Calculated properties

compound; symmetry; case; functional; remark; result
scission of surface-bound CHCHC into surface-bound CHC and CH on Ru(10-15); -; -; r2SCAN+rVV10//rev-vdW-DF2; the same calculation in rev-vdW-DF2 missed its lab check; E_a from the adsorbed reactant 1.35 eV
GaN; -; Ga self-interstitial (Ga_{i}), lowest-energy configuration for each charge state; HSE06; not checked against measurements; "lowest eigenvalue of the elastic dipole tensor in charge state +2, with the Fermi level at the VBM (positive for lattice expansion) 21.5 eV; middle principal elastic dipole moment at charge +2, Fermi level at VBM (sign convention: positive expands the crystal) 21.5 eV; highest principal component of the elastic dipole tensor, P_max (charge state +2, Fermi level at the valence band maximum, positive for expansion of the host) 24.2 eV"
surface reaction SiBr2N(CH3)2_ads → N(CH3)2_ads + SiBr2_ads on C54 TiSi2(111), Si termination; -; -; rev-vdW-DF2; not checked against measurements; surface reaction energy ΔE, each adsorbate in its own cell 0.32 eV
dual cation-doped m-ZrO2 (P21/c) with Al on 6.25% and Gd on 6.25% of cation sites and charge-compensating vacancies on 3.12% of O sites; -; stress-free, Zr28Al2Gd2O62 SQS supercell, one configuration; HSE06 on r2SCAN+rVV10 geometries; "not checked against measurements; 4f levels left out"; theoretical electronic band gap (counting any defect levels) 5.00 eV
gas-phase reaction Si(tBu)F3 → SiF3 + tBu; -; -; a collision-limit estimate on r2SCAN-D4//PBE0-D3(BJ); not checked against measurements; "log10 of the upper-bound first-order rate constant (s⁻¹) in the high-pressure limit at 200 °C -17.6; log10 of the upper-bound first-order rate constant (s⁻¹) in the high-pressure limit at 300 °C -11.0; log10 of the upper-bound first-order rate constant (s⁻¹) in the high-pressure limit at 400 °C -6.4"
an isolated pair of neutral S and Pt atoms; -; lowest electronic state found, relative to the separate atoms; scalar-relativistic r2SCAN; "not checked against measurements; lacks spin-orbit coupling, which matters here"; "interaction potential at an internuclear distance of 1 Å 127.0 eV; interaction potential at an internuclear distance of 1.1 Å 76.55 eV; interaction potential at an internuclear distance of 1.2 Å 45.64 eV; interaction potential at an internuclear distance of 1.3 Å 26.27 eV; interaction potential at an internuclear distance of 1.4 Å 13.94 eV; interaction potential at an internuclear distance of 1.5 Å 6.070 eV"
NH3 adsorbed on 4H-SiC(0001) with monolayer OH termination of the top Si atoms; -; 1.02 intact molecules per nm²; r2SCAN+rVV10; "not checked against measurements; an idealized termination"; adsorption energy, defined as E(adsorbate/surface) − E(surface) − E(free adsorbate) -0.46 eV
Al3Sc; Pm-3m; L12 structure, in shear on (111) along [1-10], other stresses relaxed; r2SCAN; -; "separation of the aluminum–scandium neighbours most extended by the load when sheared to 17.5% strain 3.196 Å; separation of the aluminum–scandium neighbours most extended by the load when sheared to 19.9% strain 3.249 Å; separation of the aluminum–scandium neighbours most extended by the load when sheared to 21% strain 3.273 Å; separation of the aluminum–scandium neighbours most extended by the load when sheared to 22.8% strain 3.312 Å; separation of the aluminum–scandium neighbours most extended by the load when sheared to 24.5% strain 3.352 Å"
aqueous cleavage of the Si-Si bond of SiH-Si under the dimer of a nine-atom cage cut from Si(100) and capped with H (a cluster model of silicon) by F⁻; -; 3 more waters included explicitly, 1 mol dm⁻³ etchant, proceeds directly with no adduct; r2SCAN-D4/SMD//B3LYP-D4; this method missed its lab check; "ΔG of the reactant complex vs. separated reactants (25 °C) 30.7 kJ/mol; Gibbs free energy of the first transition state (Si-F bond formation and Si-Si bond cleavage) relative to the separated reactants at 25 °C 101.9 kJ/mol; intermediate free energy referenced to the free reactants (bond broken, entering group bonded to the centre, 25 °C) 88.2 kJ/mol; ΔG(separated reactants → TS2) at 25 °C (H transfer) 106.0 kJ/mol; product-complex free energy at 25 °C, referenced to the free reactants -16.4 kJ/mol"
HfCp2Me2 adsorbed on Si0.5Ge0.5(100)-(2×1), with one H on each dimer atom; -; coverage 0.82 per nm², intact; r2SCAN+rVV10; one random arrangement of the alloy; "shortest nonbonded Hf···H distance between adsorbate Hf and surface H 3.25 Å; largest Δr(Hf–C) upon adsorption 0.032 Å"
sapphire (Al2O3); -; N-on-O substitution (N_{O}), charge +2, spin 1/2, about C1 symmetry, nucleus: N with 1 O at 1.44 Å and 3 Al at 1.96 to 2.11 Å, part of the defect and with the most spin; HSE06; -; "a_iso(¹⁴N) 31.1 MHz; ¹⁴N dipolar HFCC A_dip (A∥ = A_iso + 2A_dip) 39.4 MHz; e²Qq/h (¹⁴N) -7.69 MHz; asymmetry parameter of the electric-field-gradient (EFG) tensor 0.54; spin-up minus spin-down electron count in the atom's Voronoi cell 0.730 electrons; s contribution to the site's PAW-sphere spin magnetisation 0.021 electrons"
bare TiN(100) versus hydroxylated monoclinic ZrO2(-111), with 4.5 bridging OH per nm²; -; "initial uptake of tetrakis(dimethylamido)zirconium after the inhibitor (dimethylamino)trimethylsilane (100 Pa; a full layer wherever it stays), p_precursor = 10 Pa"; transition-state theory on optB88-vdW//r2SCAN+rVV10 (no better than guessing on published processes); "r2SCAN+rVV10 missed its lab check on sticking probabilities; first steps on ideal surfaces, not a film's selectivity; this approach missed its lab check on selectivity"; log10 of the uptake rate ratio, TiN(100) versus ZrO2, 150 °C 45.3